Computed values

(111) surface of iridium with 25% of its fcc hollows occupied by oxygen in a 2×2 superstructure, surface O atom (bonded to 2 Ir, and to Si of the adsorbate; 0.5 Å above the adsorbate-free surface's top heavy atom) beside reacted SiH4 (split into SiH2 (on Ir and O) and 2 × H (on Ir)), surface coverage 0.98 nm⁻² by r2SCAN on r2SCAN+rVV10 geometries (remark: other products may be lower) -> net Bader charge of the oxygen atom in the ground state -1.23 e, Bader charge on O in the core-hole state, including the charge of the hole -0.85 e
hydroxylated anatase TiO₂ (001) facet with 4.7 singly coordinated OH groups per nm², surface O atom (bonded to Ti, and to Ti of the adsorbate; level with the adsorbate-free surface's top heavy atom) beside the adsorbed product of the step O-Ti(NMe2)3* + H2O → O-Ti(NMe2)2(OH)* + HNMe2 (earlier: Ti(NMe2)4 binds at O-H and loses NMe2 as HNMe2), surface coverage 0.78 nm⁻² by r2SCAN on r2SCAN+rVV10 geometries (remark: the real surface's full reconstruction is left out; the product may have lower forms) -> net Bader charge of the oxygen atom in the ground state -1.09 e, Bader charge on O in the core-hole state, including the charge of the hole -0.69 e
α-Al2O3 (space group R-3c), vacancy of O, charge 0, atom: O with 4 Al at 1.86 to 1.96 Å, 2.5 Å from the defect by r²SCAN (remark: the vacancy's electrons may be shared out unevenly) -> net Bader charge on O in the ground state -1.70 e, shift in the QTAIM atomic charge of O from its value in the defect-free crystal -0.03 e
Cl-covered α-cristobalite SiO₂(101) (Cl coverage = 4.9 nm⁻²), surface O atom (bonded to 2 Si; 1.9 Å below the surface's top heavy atom; one of 4 alike) by r2SCAN on r2SCAN+rVV10 geometries -> net Bader charge of the oxygen atom in the ground state -1.61 e, Bader charge on O in the core-hole state, including the charge of the hole -0.89 e
ZnGaInO₄ (space group P2/m, monoclinic), (Sn_Ga–Oᵢ) defect complex, ordered rows of gallium and zinc, defect charge -1 by r²SCAN -> q_Bader(O) for one atom 5.5 Å from the defect center -1.31 e
clean Mo(110), O atom (in C5MoO5; bonded to C, and to 2 Mo of the surface) of the adsorbed product of the step Mo(CO)6 → Mo(CO)5* + CO*, surface coverage 0.89 nm⁻² by r2SCAN on r2SCAN+rVV10 geometries (remark: the product may have lower forms) -> net Bader charge of the oxygen atom in the ground state -1.14 e, Bader charge on O in the core-hole state, including the charge of the hole -0.76 e, adsorbate Bader electron gain in the core-hole state (overstates charge transfer) 0.82
ZrHfO₄ (space group Pc, monoclinic), (Y_Hf–V_O) defect complex, polar orthorhombic, layer-by-layer Hf/Zr ordering on (001), defect charge +1, O site (nearest neighbors: 2 Hf at 2.04–2.13 Å, 1 Zr at 2.17 Å) by r²SCAN -> q_Bader(O) for one atom 2.2 Å from the defect center -1.36 e, q_Bader(O) for one atom 2.4 Å from the defect center -1.36 e, mean Bader charge on 2 O atoms at 2.5 Å from the defect centre -1.34 e, q_Bader(O) for one atom 2.7 Å from the defect center -1.34 e, q_Bader(O) for one atom 2.9 Å from the defect center -1.36 e, q_Bader(O) for one atom 3.0 Å from the defect center -1.33 e
bare, unpassivated (10-10) GaN, O atom (in Cl2MoO2; bonded to Mo, and to Ga of the surface) of reacted MoO2Cl2 (split into ClMoO2 (on Ga and N) and Cl (on Ga)), surface coverage 1.01 nm⁻² by r2SCAN on r2SCAN+rVV10 geometries (remark: other products may be lower) -> net Bader charge of the oxygen atom in the ground state -1.00 e
bare (0001)-oriented β-Si₃N₄ surface, O atom (in C2H5O; bonded to C, and to Si of the surface) of reacted EtOH (split into C2H5O (on Si) and H (on N)), surface coverage 0.67 nm⁻² by r2SCAN on r2SCAN+rVV10 geometries (remark: the surface is metastable, as it has a lower form; other products may be lower) -> net Bader charge of the oxygen atom in the ground state -1.41 e, Bader charge on O in the core-hole state, including the charge of the hole -0.80 e, adsorbate Bader electron gain in the core-hole state (overstates charge transfer) 0.19
monoclinic ZrO2 (space group P21/c), S on O's site, charge 0, on the O site with 3 Zr at 2.05 to 2.16 Å, atom: O with 3 Zr at 2.04 to 2.28 Å, 2.8 Å from the defect by r²SCAN -> net Bader charge on O in the ground state -1.30 e, shift in the QTAIM atomic charge of O from its value in the defect-free crystal 0.00 e
clean Co(0001), O atom (in Cl2MoO; bonded to Mo, and to 2 Co of the surface) of the adsorbed product of the step MoO2Cl2 → MoOCl2* + O*, surface coverage 1.19 nm⁻² by r2SCAN on r2SCAN+rVV10 geometries (remark: the product may have lower forms) -> net Bader charge of the oxygen atom in the ground state -0.97 e, Bader charge on O in the core-hole state, including the charge of the hole -0.70 e, adsorbate Bader electron gain in the core-hole state (overstates charge transfer) 0.85
rutile SnO₂, Bi_Sn defect, charge +1, atom: O with 2 Sn at 2.09 Å and 1 Bi at 2.10 Å, 2.1 Å from the defect by r²SCAN -> net Bader charge on O in the ground state -1.20 e, shift in the QTAIM atomic charge of O from its value in the defect-free crystal 0.09 e
beta-Ga2O3 (space group C2/m), Na on Ga's site, charge -2, on the Ga site with 6 O at 1.94 to 2.07 Å, atom: O with 2 Ga at 1.78 Å and 1 Na at 2.11 Å, 2.1 Å from the defect by r²SCAN -> net Bader charge on O in the ground state -1.30 e, shift in the QTAIM atomic charge of O from its value in the defect-free crystal 0.00 e
monoclinic HfO2 (space group P21/c), interstitial Ag, charge +3 by r²SCAN -> mean Bader charge on 4 O atoms at 2.0 Å from the defect centre -1.13 e, mean Bader charge on 2 Hf atoms at 2.6 Å from the defect centre 2.59 e, mean Bader charge on 2 O atoms at 2.7 Å from the defect centre -1.35 e, mean Bader charge on 2 Hf atoms at 3.0 Å from the defect centre 2.65 e, mean Bader charge on 2 O atoms at 3.1 Å from the defect centre -1.35 e, mean Bader charge on 2 Hf atoms at 3.3 Å from the defect centre 2.65 e
Si(100)-(2×1) with the dangling bond of every dimer atom saturated by one H, O atom (in C4H9O; bonded to C, and to Si of the surface) of reacted butanal (turned into C4H9O (with H from the slab, on Si)), surface coverage 0.85 nm⁻² by r2SCAN on r2SCAN+rVV10 geometries (remark: other products may be lower) -> net Bader charge of the oxygen atom in the ground state -1.39 e, Bader charge on O in the core-hole state, including the charge of the hole -0.81 e, adsorbate Bader electron gain in the core-hole state (overstates charge transfer) 0.21
clean CoSi₂(111) surface with Si–Co–Si trilayer termination, O atom (in C5O5W; bonded to C; one of 5 alike) of reacted W(CO)6 (split into C5O5W (on Co and Si) and CO (on Co)), surface coverage 0.91 nm⁻² by r2SCAN on r2SCAN+rVV10 geometries (remark: other products may be lower; a charge-transfer final state, so the main line may lie higher) -> Bader charge on O in the core-hole state, including the charge of the hole -0.71 e, adsorbate Bader electron gain in the core-hole state (overstates charge transfer) 0.77
bare, unpassivated (100) TiN, O atom (bonded to C; 5.3 Å above the adsorbate-free surface's top heavy atom) of intact adsorbed Mo(CO)6, surface coverage 0.86 nm⁻² by r2SCAN on r2SCAN+rVV10 geometries -> net Bader charge of the oxygen atom in the ground state -1.13 e
hydroxyl-covered wurtzite-type ZnO(0001) bearing 5.6 bridge-bonded OH groups per square nanometer, surface O atom (bonded to H and Zn, and to Hf of the adsorbate; donating an H bond to O; 0.5 Å above the adsorbate-free surface's top heavy atom) beside the adsorbed product of the step O-H* + Hf(NMe2)4 → O-Hf(NMe2)3* + HNMe2, surface coverage 0.92 nm⁻² by r2SCAN on r2SCAN+rVV10 geometries (remark: the slab has an unscreened polarization field; the product may have lower forms) -> net Bader charge of the oxygen atom in the ground state -1.36 e, Bader charge on O in the core-hole state, including the charge of the hole -0.85 e
distorted form of the adsorbate-free c-TaN(100) surface, O atom (bonded to H and C, and to Ta of the surface) of intact adsorbed MeOH, surface coverage 0.65 nm⁻² by r2SCAN on r2SCAN+rVV10 geometries (remark: the thin slab distorts; the surface is metastable, as it has a lower form) -> net Bader charge of the oxygen atom in the ground state -1.22 e, Bader charge on O in the core-hole state, including the charge of the hole -0.81 e, adsorbate Bader electron gain in the core-hole state (overstates charge transfer) 0.52
tetragonal SrTiO3 (space group I4/mcm), vacancy of Sr next to interstitial H, charge -1, atom: O with 1 H at 0.97 Å, 2 Ti at 2.11 Å and 2 Sr at 2.78 to 2.80 Å, 1.0 Å from the defect by r²SCAN -> net Bader charge on O in the ground state -1.36 e, shift in the QTAIM atomic charge of O from its value in the defect-free crystal -0.05 e